Sc3NiAu2 (P4/mmm), Pt substituting for Ni, 1 in 4 / DFT (PBEsol) / density of states within about 0.4 eV of the Fermi energy: 0.793 states/eV per atom
Mn4NbZr (P-3m1, No. 164) / MS1 (remark: doubtful: the cells may be in different spin or electronic states, so their differences needn't come from the stated change) / density of states within about 0.4 eV of the Fermi energy: 1.011 states/eV per atom
ordered TaSi0.5Ge0.5 (Pmm2, No. 25), neutral Si vacancy (VSi), 32-atom cell / DFT (r2SCAN) / density of states within about 0.4 eV of the Fermi energy: 0.451 states/eV per atom
RhSn2 (I4/mcm), Re substituting for Sn, 1 in 16 / hybrid DFT (HSE06) / density of states within about 0.4 eV of the Fermi energy: 0.395 states/eV per atom
A15 niobium-germanium, Re-on-Nb substitution (ReNb), 1 in 24 / DFT (r2SCAN) / density of states within about 0.4 eV of the Fermi energy: 0.952 states/eV per atom
C4HfSiTi6 (P-6m2, No. 187) / r2SCAN+SOC / density of states within about 0.4 eV of the Fermi energy: 0.436 states/eV per atom
La3Sn2Zn2 (Immm, No. 71), neutral Sn vacancy (VSn), 35-atom cell / DFT (PBEsol) / density of states within about 0.4 eV of the Fermi energy: 0.957 states/eV per atom
ordered Ta0.6Nb0.4 (I4/mmm, No. 139), neutral Nb vacancy (VNb), 25-atom cell / DFT (PBEsol) / density of states within about 0.4 eV of the Fermi energy: 1.329 states/eV per atom
Ge4Sn3 (P1, No. 1), In-on-Sn substitution (InSn) (site 2 of 6), 1 in 12 / DFT (PBEsol) / density of states within about 0.4 eV of the Fermi energy: 0.149 states/eV per atom
vanadium(III) oxyfluoride (VOF) (P41212, No. 92), neutral vanadium vacancy (Vac_V), 24-atom cell / DFT (PBEsol) / density of states within about 0.4 eV of the Fermi energy: 0.457 states/eV per atom / near-EF spin polarization: 99.65 % / net spin magnetic moment per cell: 11 Bohr magnetons / largest on-site spin moment: 1.441 Bohr magnetons
N5NbTa2V2 (P3m1, No. 156) / BEEF-vdW / density of states within about 0.4 eV of the Fermi energy: 0.157 states/eV per atom
Y2VIr3 (R-3m), neutral Ir vacancy, 24-atom cell / DFT (r2SCAN) / density of states within about 0.4 eV of the Fermi energy: 0.587 states/eV per atom